When the (10-11) Au1 Pd2 Si4 surface (space group R-3m) (10.0-Å-thick slab) is calculated with DFT-PBEsol, the E_vac − EF is 4.86 eV.
When Au2 Cu1 Te4 (space group C2/m) is calculated with hybrid DFT (HSE06), the calculated VBM–CBM gap is 0.00 eV.
We ran rev-vdW-DF2 on In2 S5 (space group C2/m) and found that its calculated VBM–CBM gap is 0.94 eV.
We ran DFT-PBEsol on Ni4 Ti1 (space group I4/m) and found that its calculated VBM–CBM gap is 0.00 eV.
When the (001) Au2 Cu1 surface (space group I4/mmm) (16.5-Å-thick slab) is calculated with DFT-PBEsol, the surface energy is 0.99 J/m2.
When Hg4PoTe3 (space group Pm-3m) is calculated with hybrid DFT (HSE06), the bulk modulus K is 53 GPa.
When Mo1 N3 Zr2 (space group P2₁/m) is calculated with MACE-MPA-0 (machine-learned potential), the ΔEf is -1.24 eV/atom.
When the (110) Nb2 Sn3 surface (space group Cmce) (11.2-Å-thick slab) is calculated with PET-MAD-S 1.6 (machine-learned potential), the surface energy is 1.15 J/m2.
We ran DFT (r2SCAN) on the (010) C4 Hf3 W1 surface (space group C2/m) (6.4-Å-thick slab) and found that its E_vac − EF is 3.68 eV.
We ran hybrid DFT (HSE06) on a (110) film of GaGe2Bi (about 8 Å thick, with Sb for the outermost Bi) and found that its calculated VBM–CBM gap is 0.00 eV.
When the (11-20) As1 C1 Ti2 surface (space group R-3m) (6.3-Å-thick slab) is calculated with DFT (r2SCAN), the surface energy is 1.93 J/m2.
We ran hybrid DFT (HSE06) on Cu4 La3 S4 Te4 Y1 (space group P1) and found that its ΔEf is -1.49 eV/atom.